Calculated properties

Crystal	Symmetry	Functional	Result
LaCu₂In₄	Pnma	r2SCAN meta-GGA	5s orbital population per In atom (occupied states) 1.2; band center ε_5s − EF of occupied In states -5.63 eV; 5p orbital population per In atom (occupied states) 2.1; band center ε_5p − EF of occupied In states -3.08 eV
Hf₄Co₇Ge₆	Im3̄m	r2SCAN meta-GGA	5d orbital population per Hf atom (occupied states) 3.2; band center ε_5d − EF of occupied Hf states -3.31 eV; 3d orbital population per Co atom (occupied states) 7.9; band center ε_3d − EF of occupied Co states -2.21 eV; 4s orbital population per Ge atom (occupied states) 1.3; band center ε_4s − EF of occupied Ge states -9.81 eV
BaMg₂In₃	Cmcm	r2SCAN meta-GGA	5p orbital population per Ba atom (occupied states) 6.0; band center ε_5p − EF of occupied Ba states -14.51 eV; 5s orbital population per In atom (occupied states) 1.4; band center ε_5s − EF of occupied In states -5.68 eV; 5p orbital population per In atom (occupied states) 2.8; band center ε_5p − EF of occupied In states -2.55 eV
C₄H₄N₄O	P2₁/c	r2SCAN+rVV10	2p orbital population per N atom (occupied states) 3.1; mean energy of the filled nitrogen 2p states measured from the valence band edge -3.96 eV
La2ZnSi3	P-6m2	r2SCAN meta-GGA	5d orbital population per La atom (occupied states) 2.4; band center ε_5d − EF of occupied La states -2.31 eV; 4f orbital population per La atom (occupied states) 0.2; band center ε_4f − EF of occupied La states -1.83 eV; 3d orbital population per Zn atom (occupied states) 9.9; band center ε_3d − EF of occupied Zn states -7.70 eV
Ba₂Pt₃AuZn₄	P4̄m2	r2SCAN meta-GGA	5p orbital population per Ba atom (occupied states) 6.0; band center ε_5p − EF of occupied Ba states -13.45 eV; 5d orbital population per Pt atom (occupied states) 9.5; band center ε_5d − EF of occupied Pt states -2.87 eV; 5d orbital population per Au atom (occupied states) 9.8; band center ε_5d − EF of occupied Au states -4.86 eV
C26H34Cl2N6O4	P-1	r2SCAN+rVV10	2p orbital population per C atom (occupied states) 2.8; mean energy of the filled carbon 2p states measured from the valence band edge -4.82 eV; 1s orbital population per H atom (occupied states) 0.6; mean energy of the filled hydrogen 1s states measured from the valence band edge -6.04 eV; 2p orbital population per O atom (occupied states) 5.0; mean energy of the filled oxygen 2p states measured from the valence band edge -3.88 eV
Na2WF7	C2/c	r2SCAN+U	5d orbital population per W atom (occupied states) 2.9; mean energy of the filled tungsten 5d states measured from the valence band edge -5.67 eV; 2p orbital population per F atom (occupied states) 5.6; mean energy of the filled fluorine 2p states measured from the valence band edge -4.78 eV
Mn₃ClF₅	Cmmm	r2SCAN+U	3d orbital population per Mn atom (occupied states) 5.1; mean energy of the filled manganese 3d states measured from the valence band edge -2.26 eV; 3p orbital population per Cl atom (occupied states) 5.6; mean energy of the filled chlorine 3p states measured from the valence band edge -2.88 eV; 2p orbital population per F atom (occupied states) 5.8; mean energy of the filled fluorine 2p states measured from the valence band edge -4.67 eV
C₇H₄FeN₂O₆	Pna2₁	r2SCAN+rVV10	2p orbital population per N atom (occupied states) 3.3; mean energy of the filled nitrogen 2p states measured from the valence band edge -5.77 eV; 1s orbital population per H atom (occupied states) 0.5; mean energy of the filled hydrogen 1s states measured from the valence band edge -7.43 eV
indium orthotantalate (InTaO₄)	Cmmm	r2SCAN meta-GGA	5s orbital population per In atom (occupied states) 0.5; mean energy of the filled indium 5s states measured from the valence band edge -5.05 eV; 5p orbital population per In atom (occupied states) 0.7; mean energy of the filled indium 5p states measured from the valence band edge -3.52 eV; 5d orbital population per Ta atom (occupied states) 2.3; mean energy of the filled tantalum 5d states measured from the valence band edge -3.85 eV
Mn₂CrGa	P4/mmm	r2SCAN meta-GGA	4p orbital population per Ga atom (occupied states) 2.9; band center ε_4p − EF of occupied Ga states -3.49 eV